When conduction-band electrons in CdO (Pm-3m, cubic) is calculated with HSE06+SOC, the Seebeck coefficient at 600 K and a carrier concentration of 1e+18 cm⁻³ is -10 μV/K, the Seebeck coefficient at 600 K and a carrier concentration of 1e+19 cm⁻³ is -13 μV/K and the Seebeck coefficient at 600 K and a carrier concentration of 1e+20 cm⁻³ is -32 μV/K.
We ran HSE06+SOC on Cs2PtC2 (P-3m1, trigonal) and found that its σ/τ (undoped, 900 K) is 0.0016 ×10¹⁸ per Ω m s.
We ran HSE06+SOC on valence-band holes in NbO(PO4) (Pna21, orthorhombic) and found that its Seebeck coefficient at 600 K and a carrier concentration of 1e+18 cm⁻³ is 754 μV/K, its Seebeck coefficient at 600 K and a carrier concentration of 1e+19 cm⁻³ is 556 μV/K, its Seebeck coefficient at 600 K and a carrier concentration of 1e+20 cm⁻³ is 357 μV/K and its Seebeck coefficient at 600 K and a carrier concentration of 1e+21 cm⁻³ is 159 μV/K.
We ran r2SCAN on CaAsP (Pm, monoclinic) (temperature: 600 K) and found that its lattice thermal conductivity κ_L of an individual 100 nm crystallite along the a axis is 1.1 W m-1 K-1, its b-axis lattice thermal conductivity of a single 100 nm grain is 3.0 W m-1 K-1 and its lattice thermal conductivity κ_L of an individual 100 nm crystallite along the c axis is 0.95 W m-1 K-1.